Computed values

As$_{3}$Ba$_{2}$La$_{4}$O$_{2}$ (space group I4/mmm, #139) by r2SCAN+rVV10 => ΔE$_{f}$ -2.09 eV per atom
potassium scandium zirconium selenide K$_{2}$Sc$_{2}$ZrSe$_{6}$ (space group C2/m, #12) by r2SCAN+rVV10 => ΔE$_{f}$ -1.82 eV per atom
intermetallic Ca$_{8}$InGa$_{2}$ (space group C2/m, #12) by r2SCAN => ΔE$_{f}$ -0.37 eV per atom
YPtIn4 (space group Cmcm) by r2SCAN => ΔE$_{f}$ -0.60 eV per atom
intermetallic Y$_{4}$MgRh$_{5}$ (space group P4/mmm, #123) by r2SCAN => ΔE$_{f}$ -0.80 eV per atom
copper gold bromide CuAu$_{2}$Br$_{6}$ (space group P2$_{1}$/c, #14) by r2SCAN+rVV10 => ΔE$_{f}$ -0.22 eV per atom
barium platinum phosphide Ba$_{2}$Pt$_{8}$P (space group Amm2, #38) by r2SCAN => ΔE$_{f}$ -0.74 eV per atom
CaTi3Bi4 (space group Fmmm) by r2SCAN => ΔE$_{f}$ -0.47 eV per atom
nickel chromium selenide NiCrSe$_{4}$ (space group C2/m, #12) by r2SCAN+rVV10 => ΔE$_{f}$ -0.47 eV per atom
intermetallic NiIr$_{4}$ (space group I4/m, #87) by r2SCAN => ΔE$_{f}$ 0.01 eV per atom
GePRu$_{2}$ (space group P2$_{1}$/c, #14) by r2SCAN => ΔE$_{f}$ -0.48 eV per atom
intermetallic Ca$_{9}$Sn$_{5}$ (space group R$\bar{3}$, #148) by r2SCAN => ΔE$_{f}$ -0.75 eV per atom
intermetallic BaPd$_{4}$Sn$_{12}$ (space group Im$\bar{3}$, #204) by r2SCAN => ΔE$_{f}$ -0.35 eV per atom
aluminum americium oxide AlAm$_{3}$O$_{5}$ (space group I4/mcm, #140) by r2SCAN => ΔE$_{f}$ -3.06 eV per atom
intermetallic Sc$_{3}$RuRh$_{2}$ (space group P4/mmm, #123) by r2SCAN => ΔE$_{f}$ -0.94 eV per atom
RbNaHfF6 (space group P-31c) by r2SCAN => ΔE$_{f}$ -3.65 eV per atom
O$_{7}$P$_{2}$VZn (space group P$\bar{1}$, #2) by r2SCAN+U => ΔE$_{f}$ -2.37 eV per atom
cesium promethium molybdenum oxide CsPmMo$_{2}$O$_{8}$ (space group P$\bar{3}$m1, #164) by r2SCAN => ΔE$_{f}$ -2.59 eV per atom
intermetallic BaCa$_{3}$Ga$_{2}$ (space group Cmmm, #65) by r2SCAN => ΔE$_{f}$ -0.23 eV per atom
cesium rubidium zinc germanide Cs$_{3}$RbZn$_{2}$Ge$_{2}$ (space group Pm, #6) by r2SCAN => ΔE$_{f}$ -0.19 eV per atom
Rb3Am(PO4)2 (space group P-3m1) by r2SCAN => ΔE$_{f}$ -2.65 eV per atom
AsLa$_{4}$PS$_{2}$ (space group P2/m, #10) by r2SCAN+rVV10 => ΔE$_{f}$ -2.19 eV per atom
calcium rhodium aluminum silicide Ca$_{3}$RhAl$_{3}$Si$_{2}$ (space group P$\bar{6}$2m, #189) by r2SCAN => ΔE$_{f}$ -0.60 eV per atom
IrPt2Al3 (space group P4/mmm) by r2SCAN => ΔE$_{f}$ -1.00 eV per atom
strontium ytterbium americium oxide Sr$_{2}$YbAmO$_{6}$ (space group P2$_{1}$/c, #14) by r2SCAN => ΔE$_{f}$ -3.10 eV per atom
yttrium manganese platinum germanide Y$_{2}$MnPt$_{3}$Ge$_{4}$ (space group P$\bar{4}$m2, #115) by r2SCAN => ΔE$_{f}$ -0.89 eV per atom
cobalt indium tin telluride CoInSn$_{2}$Te (space group P4/mmm, #123) by r2SCAN+rVV10 => ΔE$_{f}$ -0.06 eV per atom
intermetallic Rb$_{2}$ZrBi$_{2}$ (space group Ibam, #72) by r2SCAN+rVV10 => ΔE$_{f}$ -0.48 eV per atom
C$_{8}$H$_{8}$INO$_{4}$S (space group P$\bar{1}$, #2) by r2SCAN+rVV10 => ΔE$_{f}$ -0.33 eV per atom
sodium gallium titanium chloride Na$_{2}$GaTiCl$_{6}$ (space group P1, #1) by r2SCAN+U+rVV10 => ΔE$_{f}$ -1.71 eV per atom
NaC$_{2}$O$_{3}$N$_{2}$H$_{3}$ (space group P2$_{1}$/m, #11) by r2SCAN => ΔE$_{f}$ -0.39 eV per atom
Na2LaAcTe4 (space group P2/m) by r2SCAN+rVV10 => ΔE$_{f}$ -1.65 eV per atom